Q: What does DFT-PBEsol give for intermetallic Fe5NiAl6 (space group Cmmm) (remark: without LO-TO splitting)?
A: The highest optical phonon frequency at Γ is 394 1/cm.

Q: What does PET-OMat-S (machine-learned potential) give for Fe2PtNi (space group I-4m2) (remark: without LO-TO splitting)?
A: The highest optical phonon frequency at Γ is 240 1/cm.

Task: estimate the DFT-PBEsol result for Mn3Co (space group I4/mmm) (remark: doubtful; without LO-TO splitting).
Answer: highest optical phonon frequency at Γ 282 1/cm

Task: estimate the rVV10 result for CrMn3Te8 (space group R-3m) (remark: without LO-TO splitting).
Answer: highest optical phonon frequency at Γ 223 1/cm

Q: What does PET-MAD-S 1.6 (machine-learned potential) give for barium palladium germanide (Ba2PdGe) (space group R3m) (remark: without LO-TO splitting)?
A: The highest optical phonon frequency at Γ is 160 1/cm.

Task: estimate the DFT-PBEsol result for Sc2SbS (space group R3m) (remark: without LO-TO splitting).
Answer: highest optical phonon frequency at Γ 327 1/cm

Q: What does DFT-PBEsol give for La3CrAl3Ge2 (space group P-62m) (remark: without LO-TO splitting)?
A: The highest optical phonon frequency at Γ is 264 1/cm.

Task: estimate the PET-OMAD-S (machine-learned potential) result for Ti2PtCuAl2 (space group P-6m2) (remark: without LO-TO splitting).
Answer: highest optical phonon frequency at Γ 360 1/cm

Task: estimate the DFT-PBEsol result for Sc5PS4 (space group Immm) (remark: without LO-TO splitting).
Answer: highest optical phonon frequency at Γ 367 1/cm

Q: What does DFT-PBEsol give for WCoNi2Si5 (space group P3m1) (remark: without LO-TO splitting)?
A: The highest optical phonon frequency at Γ is 387 1/cm.

Task: estimate the PET-OMat-S (machine-learned potential) result for intermetallic CaNi2Ga2 (space group P4/nmm) (remark: without LO-TO splitting).
Answer: highest optical phonon frequency at Γ 236 1/cm

Q: What does DFT-PBEsol give for magnesium tin nitride (MgSnN2) (space group I-42d) (remark: without LO-TO splitting)?
A: The highest optical phonon frequency at Γ is 636 1/cm.